Relaxed structures from a DFT study of the recoil ejection of Br from the surface of initially bare Si(100), with buckled dimers (p(2×2)), then modified (added Br: 1.7 per nm²)

They can include metastable forms, forms that only their symmetry keeps from distorting, and reference structures, such as a clean host or a free molecule. Many lattices were held, and may come from another functional. Learned potentials proposed many of the starting structures, and made any amorphous part.

A slab (2 Br, 16 H and 56 Si atoms), relaxed in r2SCAN with the first 32 atoms held:
74
Lattice="10.8715 0 0 0 10.8715 0 0 0 25" pbc="T T F"
H 0.814 0.797 2.007
H 6.227 0.815 2
H 1.92 1.904 2.007
H 7.338 1.927 2
H 3.515 3.532 2.007
H 8.969 3.509 2
H 4.622 4.638 2.007
H 10.08 4.62 2
H 6.25 6.233 2.007
H 0.791 6.251 2
H 7.356 7.339 2.007
H 1.903 7.362 2
H 3.533 8.945 2
H 8.951 8.968 2.007
H 4.644 10.056 2
H 10.057 10.074 2.007
Si 0 0 2.929
Si 5.436 0 2.929
Si 2.718 2.718 2.929
Si 8.154 2.718 2.929
Si 0 5.436 2.929
Si 5.436 5.436 2.929
Si 2.718 8.154 2.929
Si 8.154 8.154 2.929
Si 4.077 1.359 4.287
Si 9.513 1.359 4.287
Si 1.359 4.077 4.287
Si 6.795 4.077 4.287
Si 4.077 6.795 4.287
Si 9.513 6.795 4.287
Si 1.359 9.513 4.287
Si 6.795 9.513 4.287
Si 8.143 0.01 5.646
Si 5.477 2.681 5.645
Si 10.827 2.763 5.643
Si 2.707 5.446 5.646
Si 8.174 5.416 5.64
Si 0.036 8.113 5.645
Si 5.392 8.197 5.638
Si 2.725 10.865 5.647
Si 1.334 1.384 6.909
Si 4.097 4.063 6.917
Si 6.78 6.809 6.881
Si 9.527 9.492 6.917
Si 6.819 1.349 7.093
Si 9.499 4.091 7.108
Si 1.369 6.77 7.093
Si 4.058 9.532 7.094
Si 0.001 0 8.244
Si 2.718 2.716 8.244
Si 5.474 5.424 8.218
Si 8.165 8.116 8.218
Si 5.429 0.016 8.49
Si 8.155 2.713 8.517
Si 0.004 5.435 8.518
Si 2.702 8.16 8.49
Si 4.169 6.74 9.704
Si 6.849 9.42 9.705
Si 9.67 1.365 9.783
Si 4.08 1.505 9.774
Si 1.353 3.919 9.783
Si 6.671 4.11 9.753
Si 9.479 6.918 9.753
Si 1.213 9.51 9.773
Si 2.025 0.694 10.512
Si 3.432 4.674 10.501
Si 8.915 10.157 10.501
Si 7.696 5.894 10.906
Si 5.986 7.603 10.928
Si 0.451 2.266 11.238
Si 5.035 3.15 11.202
Si 10.439 8.555 11.201
Br 8.245 5.344 13.005
Br 5.376 8.213 12.995
